Calculated properties

With DFT-r2SCAN, we obtain for K3EuAs2O8 (P21/m) a cell volume per atom of 16 Å3/atom.

With DFT-r2SCAN, we obtain for CaScNi2P2 (P-3m1) a bulk modulus of 115 GPa.

Calculations on Zn3PBr2Cl (Pm) with r2SCAN+rVV10 yield a mean atoms-in-molecules (AIM) basin volume for Zn of 14.7 Å³, a mean atoms-in-molecules (AIM) basin volume for P of 27.1 Å³, a mean atoms-in-molecules (AIM) basin volume for Br of 35.5 Å³ and a mean atoms-in-molecules (AIM) basin volume for Cl of 32.9 Å³.

Calculations on ZnPd7Sr2P3 (I-4m2) with DFT-r2SCAN yield an unscreened intraband plasma energy of 3.23 eV, a lowest principal unscreened plasma frequency of 1.01 eV, an energy of the lowest plasmon mode of 13.82 eV, a total solar absorptance of an opaque surface of 43 %, a visible transmittance T_vis at a film thickness of 10 nm of 31 % and a width of the photon-energy range with hyperbolic dispersion of 0.10 eV.

With r2SCAN+U shifted to the HSE06 gap, we obtain for Mg3Fe3P4O16 (P1) an absorption threshold for vertical transitions at α = 1 μm⁻¹ of 4.07 eV, a calculated E_onset − Eg of 0.14 eV, an absorption threshold for vertical transitions at α = 10 μm⁻¹ of 6.75 eV, an absorption coefficient at 589 nm from direct transitions of 0.00 per μm and an ideal PCE at 0.5 μm absorber thickness (direct transitions only) of 0.0 %.

Calculations on rhombohedral K2LiAlF6 (R-3m) with r2SCAN shifted to the HSE06 gap yield an absorption threshold for vertical transitions at α = 1 μm⁻¹ of 10.30 eV, a calculated E_onset − Eg of 0.38 eV, an absorption threshold for vertical transitions at α = 10 μm⁻¹ of 10.89 eV, an absorption coefficient at 589 nm from direct transitions of 0.00 per μm and an ideal PCE at 0.5 μm absorber thickness (direct transitions only) of 0.0 %.

With r2SCAN+rVV10, we obtain for C8H6N2S6 (P21/c) a formation energy from the elements of 0.1 eV per atom.

With r2SCAN + SOC, we obtain for KTaP2O8 (P-3) an electronic band gap at the r2SCAN+SOC level of 4.12 eV.

Calculations on GaY4AsS2 (P2/m) with DFT-r2SCAN yield a formation energy from the elements of -1.8 eV per atom.

Calculations on CuPt4La2As3 (P-4m2) with DFT-r2SCAN yield a mean atoms-in-molecules (AIM) basin volume for La of 21.0 Å³, a mean atoms-in-molecules (AIM) basin volume for Pt of 21.5 Å³, a mean atoms-in-molecules (AIM) basin volume for Cu of 13.1 Å³ and a mean atoms-in-molecules (AIM) basin volume for As of 17.3 Å³.

Calculations on SnRbH3 (Pnma) with DFT-r2SCAN yield an electron effective mass m* of 0.81 m_e.

With r2SCAN+rVV10, we obtain for C15H10N2O2S (Cc) a hull distance of 220 meV per atom, an E_coh of 5.35 eV per atom and a theoretical density of 1.47 g/cm^3.